{"compound": "Cl6MgTi", "space_group": "P3, No. 143", "method": "HISS", "hole mass (harmonic mean over directions) [m_e]": 1.972}
{"compound": "BaAl2Ga2O7", "space_group": "P63/m", "system": "at 4.5 GPa", "method": "AM05", "hole mass (harmonic mean over directions) [m_e]": 2.181}